Computed values

Within Boltzmann equation in r2SCAN, Ca3Ge2O7 (Cmc21) is found to have a wave-like tunneling fraction of the lattice thermal conductivity at 300 K from the Boltzmann transport equation with r2SCAN of 18.43 %, a ratio of maximum to minimum directional lattice thermal conductivity at 300 K from the Boltzmann transport equation with the r2SCAN functional of 1.18, a smallest principal value of the lattice thermal conductivity tensor at 300 K from the Boltzmann transport equation with r²SCAN of 4.46 W/(m·K), an average relative linewidth ⟨Γ/ω⟩ at 300 K from the r2SCAN phonon Boltzmann equation of 2.70 % and an avg. lattice thermal conductivity (LTC) at 300 K with the r2SCAN meta-GGA of 4.91 W/(m·K).

Within Boltzmann equation in r2SCAN+rVV10, Ba2CaAs2 (Ibam) is found to have a wave-like tunneling fraction of the lattice thermal conductivity at 300 K from the Boltzmann transport equation with r2SCAN of 9.30 %, a lattice thermal conductivity anisotropy κ_max/κ_min at 300 K (dispersion-corrected r2SCAN) of 1.5, a smallest principal value of the lattice thermal conductivity tensor at 300 K from r²SCAN with van der Waals interactions of 1.11 W/(m·K), a mean phonon Γ/ω (r2SCAN+vdW, 300 K) of 2.8 % and an average κL at 300 K (BTE, r2SCAN) of 1.40 W/(m·K).

Na2ZnGeO4 (Pc) was studied in Boltzmann equation in r2SCAN, where its wave-like tunneling fraction of the lattice thermal conductivity at 300 K from the Boltzmann transport equation with r2SCAN equals 5.52 %, its ratio of maximum to minimum directional lattice thermal conductivity at 300 K from the Boltzmann transport equation with the r2SCAN functional equals 1.51, its smallest principal value of the lattice thermal conductivity tensor at 300 K from the Boltzmann transport equation with r²SCAN equals 5.07 W/(m·K), its average relative linewidth ⟨Γ/ω⟩ at 300 K from the r2SCAN phonon Boltzmann equation equals 2.23 % and its avg. lattice thermal conductivity (LTC) at 300 K with the r2SCAN meta-GGA equals 6.48 W/(m·K).

Within Boltzmann equation in r2SCAN+rVV10, LaCuTeS (P21/c) is found to have a wave-like tunneling fraction of the lattice thermal conductivity at 300 K from the Boltzmann transport equation with r2SCAN of 6.78 %, a ratio of maximum to minimum directional lattice thermal conductivity at 300 K from the Boltzmann transport equation with the r2SCAN functional of 1.59, a smallest principal value of the lattice thermal conductivity tensor at 300 K from the Boltzmann transport equation with r²SCAN of 1.63 W/(m·K), an average relative linewidth ⟨Γ/ω⟩ at 300 K from the r2SCAN phonon Boltzmann equation of 2.03 % and an average κL at 300 K (BTE, r2SCAN) of 2.04 W/(m·K).

MgGe2O5 (Cmcm) was studied in Boltzmann equation in r2SCAN, where its wave-like tunneling fraction of the lattice thermal conductivity at 300 K from the Boltzmann transport equation with r2SCAN equals 9.97 %, its ratio of maximum to minimum directional lattice thermal conductivity at 300 K from the Boltzmann transport equation with the r2SCAN functional equals 1.13, its smallest principal value of the lattice thermal conductivity tensor at 300 K from the Boltzmann transport equation with r²SCAN equals 6.21 W/(m·K), its average relative linewidth ⟨Γ/ω⟩ at 300 K from the r2SCAN phonon Boltzmann equation equals 3.89 %, its average κL at 300 K (BTE, r2SCAN) equals 6.70 W/(m·K) and its r2SCAN orientationally averaged lattice thermal conductivity κ_lat for 20 nm grains at 300 K equals 3.03 W/(m·K).

Ba2YGaTe5 (Cmc21) was studied in Boltzmann equation in r2SCAN+rVV10, where its wave-like tunneling fraction of the lattice thermal conductivity at 300 K from the Boltzmann transport equation with r2SCAN equals 7.72 %, its ratio of maximum to minimum directional lattice thermal conductivity at 300 K from the Boltzmann transport equation with the r2SCAN functional equals 4.06, its smallest principal value of the lattice thermal conductivity tensor at 300 K from the Boltzmann transport equation with r²SCAN equals 0.64 W/(m·K), its average relative linewidth ⟨Γ/ω⟩ at 300 K from the r2SCAN phonon Boltzmann equation equals 1.55 % and its average κL at 300 K (BTE, r2SCAN) equals 1.39 W/(m·K).

open-framework Si (Si24) was studied in Boltzmann equation in r2SCAN, where its wave-like tunneling fraction of the lattice thermal conductivity at 300 K from the Boltzmann transport equation with r2SCAN equals 0.22 %, its ratio of maximum to minimum directional lattice thermal conductivity at 300 K from the Boltzmann transport equation with the r2SCAN functional equals 2.62, its smallest principal value of the lattice thermal conductivity tensor at 300 K from the Boltzmann transport equation with r²SCAN equals 35.55 W/(m·K), its average relative linewidth ⟨Γ/ω⟩ at 300 K from the r2SCAN phonon Boltzmann equation equals 0.33 %, its average κL at 300 K (BTE, r2SCAN) equals 65.00 W/(m·K) and its r2SCAN orientationally averaged lattice thermal conductivity κ_lat for 20 nm grains at 300 K equals 8.65 W/(m·K). In the lab, Si (diamond, Fd-3m) shows a thermal conductivity of 148 W/(m K).

ordered In0.75Al0.25N (Cm) was studied in Boltzmann equation in r2SCAN, where its wave-like tunneling fraction of the lattice thermal conductivity at 300 K from the Boltzmann transport equation with r2SCAN equals 0.09 %, its ratio of maximum to minimum directional lattice thermal conductivity at 300 K from the Boltzmann transport equation with the r2SCAN functional equals 1.30, its smallest principal value of the lattice thermal conductivity tensor at 300 K from the Boltzmann transport equation with r²SCAN equals 52.11 W/(m·K), its average relative linewidth ⟨Γ/ω⟩ at 300 K from the r2SCAN phonon Boltzmann equation equals 0.38 % and its avg. lattice thermal conductivity (LTC) at 300 K with the r2SCAN meta-GGA equals 58.64 W/(m·K).

DySbTe3 (R3m) was studied in Boltzmann equation in r2SCAN+rVV10, where its wave-like tunneling fraction of the lattice thermal conductivity at 300 K from the Boltzmann transport equation with r2SCAN equals 2.78 %, its ratio of maximum to minimum directional lattice thermal conductivity at 300 K from the Boltzmann transport equation with the r2SCAN functional equals 3.10, its smallest principal value of the lattice thermal conductivity tensor at 300 K from r²SCAN with van der Waals interactions equals 0.952 W/(m·K), its mean phonon Γ/ω (r2SCAN+vdW, 300 K) equals 1.5 % and its average κL at 300 K (BTE, r2SCAN) equals 2.29 W/(m·K).

alpha-Mg2SiO4 was studied in Boltzmann equation in r2SCAN, where its wave-like tunneling fraction of the lattice thermal conductivity at 300 K from the Boltzmann transport equation with r2SCAN equals 4.77 %, its ratio of maximum to minimum directional lattice thermal conductivity at 300 K from the Boltzmann transport equation with the r2SCAN functional equals 2.14, its smallest principal value of the lattice thermal conductivity tensor at 300 K from the Boltzmann transport equation with r²SCAN equals 6.55 W/(m·K), its average relative linewidth ⟨Γ/ω⟩ at 300 K from the r2SCAN phonon Boltzmann equation equals 1.18 %, its average κL at 300 K (BTE, r2SCAN) equals 10.89 W/(m·K) and its r2SCAN orientationally averaged lattice thermal conductivity κ_lat for 20 nm grains at 300 K equals 4.8 W/(m·K). Experimentally, Mg2SiO4 (Pnma) has a thermal conductivity of 5.03 W/(m K) (forsterite, 293 K).

Within Boltzmann equation in r2SCAN+rVV10, Cd4BeSe5 (I-4) is found to have a wave-like tunneling fraction of the lattice thermal conductivity at 300 K from the Boltzmann transport equation with r2SCAN of 2.60 %, a lattice thermal conductivity anisotropy κ_max/κ_min at 300 K (dispersion-corrected r2SCAN) of 1.24, a smallest principal value of the lattice thermal conductivity tensor at 300 K from r²SCAN with van der Waals interactions of 3.33 W/(m·K), a mean phonon Γ/ω (r2SCAN+vdW, 300 K) of 1.4 % and an average κL at 300 K (BTE, r2SCAN) of 3.87 W/(m·K).

Within Boltzmann equation in r2SCAN, BiGaTeO6 (P312) is found to have a wave-like tunneling fraction of the lattice thermal conductivity at 300 K from the Boltzmann transport equation with r2SCAN of 4.45 %, a ratio of maximum to minimum directional lattice thermal conductivity at 300 K from the Boltzmann transport equation with the r2SCAN functional of 1.28, a smallest principal value of the lattice thermal conductivity tensor at 300 K from the Boltzmann transport equation with r²SCAN of 4.72 W/(m·K), an average relative linewidth ⟨Γ/ω⟩ at 300 K from the r2SCAN phonon Boltzmann equation of 1.64 % and an avg. lattice thermal conductivity (LTC) at 300 K with the r2SCAN meta-GGA of 5.6 W/(m·K).

Ca3Al2O6 (I4/mmm) was studied in Boltzmann equation in r2SCAN, where its wave-like tunneling fraction of the lattice thermal conductivity at 300 K from the Boltzmann transport equation with r2SCAN equals 11.05 %, its r2SCAN anisotropy ratio (max/min) of the lattice thermal conductivity κL at 300 K equals 1.8, its smallest principal value of the lattice thermal conductivity tensor at 300 K calculated with the r²SCAN functional equals 4.67 W/(m·K), its average frequency-normalised phonon broadening at 300 K at the r2SCAN level equals 2.7 % and its average κL at 300 K (BTE, r2SCAN) equals 7.18 W/(m·K).

Ga4SiSb2Te (I-42m) was studied in Boltzmann equation in r2SCAN+rVV10, where its wave-like tunneling fraction of the lattice thermal conductivity at 300 K from the Boltzmann transport equation with r2SCAN equals 0.53 %, its lattice thermal conductivity anisotropy κ_max/κ_min at 300 K (dispersion-corrected r2SCAN) equals 1.17, its smallest principal value of the lattice thermal conductivity tensor at 300 K from r²SCAN with van der Waals interactions equals 11.93 W/(m·K), its mean phonon Γ/ω (r2SCAN+vdW, 300 K) equals 0.6 % and its average κL at 300 K (BTE, r2SCAN) equals 13.27 W/(m·K).

Within Boltzmann equation in r2SCAN+rVV10, La3YSe6 (R-3) is found to have a wave-like tunneling fraction of the lattice thermal conductivity at 300 K from the Boltzmann transport equation with r2SCAN of 11.39 %, a ratio of maximum to minimum directional lattice thermal conductivity at 300 K from the Boltzmann transport equation with the r2SCAN functional of 1.29, a smallest principal value of the lattice thermal conductivity tensor at 300 K from the Boltzmann transport equation with r²SCAN of 1.79 W/(m·K), an average relative linewidth ⟨Γ/ω⟩ at 300 K from the r2SCAN phonon Boltzmann equation of 1.47 % and a mean phonon thermal conductivity κph at 300 K calculated using r2SCAN with van der Waals corrections of 2.13 W/(m·K).

Within Boltzmann equation in r2SCAN+rVV10, ordered Bi2Te2.5S0.5 (Cm) is found to have a wave-like tunneling fraction of the lattice thermal conductivity at 300 K from the Boltzmann transport equation with r2SCAN of 11.71 %, a ratio of maximum to minimum directional lattice thermal conductivity at 300 K from the Boltzmann transport equation with the r2SCAN functional of 3.18, a smallest principal value of the lattice thermal conductivity tensor at 300 K from r²SCAN with van der Waals interactions of 0.444 W/(m·K), a mean phonon Γ/ω (r2SCAN+vdW, 300 K) of 3.5 % and an average κL at 300 K (BTE, r2SCAN) of 1.07 W/(m·K).